Computed values

With LDA, we obtain for the (101) surface of CuAlSe2 in P42/m (12.5 Å film) (remark: doubtful: it includes the strain energy of another functional's geometry) a surface energy of 0.4 J/m².
Calculations on the (101) surface of Cu2ZrF8 in I422 (4.7 Å film) with HSE06 yield a surface energy of 0.3 J/m².
With MACE-MPA-0 (machine-learned potential), we obtain for tetragonal CrMn2GeN(100) surface in #140 (7.8 Å thick film) (remark: doubtful) a surface energy of 1.5 J/m².
Calculations on tetragonal Ni2CoV2Si4(100) surface in #107 (3.8 Å thick film) with MACE-MPA-0 (machine-learned potential) yield a surface energy of 1.4 J/m².
With HSE06, we obtain for the (101) surface of U2N2Te in I4/mmm (7.3 Å film) (remark: doubtful: it includes the strain energy of another functional's geometry) a surface energy of 0.9 J/m².
Calculations on the (001) surface plane of orthorhombic RhGe (rhodium germanide) in #62 (9.7 Å thick film) with PBEsol yield a surface energy of 1.8 J/m².
Calculations on monoclinic InTeS(110) surface in #14 (8.4 Å thick film) with PBEsol+D3(BJ) (remark: doubtful: it includes the strain energy of another functional's geometry) yield a surface energy of 0.6 J/m².
With SG4, we obtain for tetragonal InPt2Sc3(101) surface in #123 (12.6 Å thick film) (remark: doubtful: it includes the strain energy of another functional's geometry) a surface energy of 1.7 J/m².
Calculations on tetragonal Na2FrAsS4(100) surface in #121 (3.6 Å thick film) with HSE06 yield a surface energy of 0.3 J/m².
Calculations on rhombohedral ZrKTe2(11-20) surface in #160 (4.1 Å thick film) with PBEsol (remark: doubtful: the cell's symmetry or starting geometry may have kept it from a lower structure) yield a surface energy of 0.4 J/m².
With PBEsol, we obtain for the (100) surface of ScCuSe2 in C2/m (12.5 Å film) a surface energy of 0.3 J/m².
With PBEsol, we obtain for orthorhombic NbTa2C3(001) surface in #63 (4.4 Å thick film) a surface energy of 1.9 J/m².
With SevenNet-l3i5 (machine-learned potential), we obtain for the (010) surface of MnFe7 in Cmmm (7.9 Å film) a surface energy of 1.9 J/m².
With MACE-MPA-0 (machine-learned potential), we obtain for the (100) surface of CaMnFeSi2 in I-4m2 (3.8 Å film) a surface energy of 1.5 J/m².
With PET-MAD-S 1.6 (machine-learned potential), we obtain for orthorhombic RhZr3N(110) surface in #63 (9.4 Å thick film) a surface energy of 2.1 J/m².
With HSE06, we obtain for rhombohedral Rh2BaSb(11-20) surface in #166 (4.5 Å thick film) (remark: doubtful: it includes the strain energy of another functional's geometry) a surface energy of 1.1 J/m².
With PBEsol, we obtain for the (100) surface of TiRhCu2 in I4/mmm (5.3 Å film) a surface energy of 2.5 J/m².
Calculations on orthorhombic Al6CuRh5(001) surface in #71 (6.4 Å thick film) with SevenNet-l3i5 (machine-learned potential) yield a surface energy of 1.5 J/m².
With HSE06, we obtain for tetragonal Al4Pd5Mg(110) surface in #123 (4.3 Å thick film) (remark: doubtful: it includes the strain energy of another functional's geometry) a surface energy of 1.3 J/m².
Calculations on monoclinic Zn3AuNi(010) surface in #11 (3.7 Å thick film) with PET-OMat-S (machine-learned potential) yield a surface energy of 1.0 J/m².
With HSE12s, we obtain for the (001) surface of Y3Cu2Zn4 in C2/m (22.7 Å film) (remark: doubtful: it includes the strain energy of another functional's geometry) a surface energy of 1.0 J/m².
With EAM (force field), we obtain for tetragonal Al4Cu5(110) surface in #139 (5.6 Å thick film) a surface energy of 1.2 J/m².
With HSE06, we obtain for orthorhombic AlV3(010) surface in #65 (4.2 Å thick film) (remark: doubtful: it includes the strain energy of another functional's geometry) a surface energy of 2.1 J/m².
With r²SCAN, we obtain for the (100) surface of V8Ir in I4/mmm (17.8 Å film) a surface energy of 3.1 J/m².
With LDA, we obtain for monoclinic IrCuS2(100) surface in #12 (17.5 Å thick film) (remark: doubtful: it includes the strain energy of another functional's geometry) a surface energy of 1.1 J/m².
Calculations on monoclinic Sn4AuNi(001) surface in #14 (13.2 Å thick film) with GAM (remark: doubtful: it includes the strain energy of another functional's geometry) yield a surface energy of -0.1 J/m².
With SevenNet-l3i5 (machine-learned potential), we obtain for monoclinic Co4FeGe(100) surface in #12 (14.9 Å thick film) a surface energy of 2.1 J/m².
With PET-MAD-S 1.6 (machine-learned potential), we obtain for tetragonal AlCd2AgS4(100) surface in #121 (5.7 Å thick film) a surface energy of 0.7 J/m².
Calculations on orthorhombic Zn3S2Se(110) surface in #36 (11.3 Å thick film) with HSE06 yield a surface energy of 0.4 J/m².
Calculations on the (100) surface of Y2Sc3GaN6 in C2/m (13.7 Å film) with vdW-DF-cx (remark: doubtful: it includes the strain energy of another functional's geometry) yield a surface energy of 1.2 J/m².
With r²SCAN, we obtain for rhombohedral Ag2CaLi2As2(10-11) surface in #166 (11.2 Å thick film) a surface energy of 0.9 J/m².
With r²SCAN, we obtain for orthorhombic AuYSi(001) surface in #62 (15.4 Å thick film) (remark: doubtful: it includes the strain energy of another functional's geometry) a surface energy of 1.6 J/m².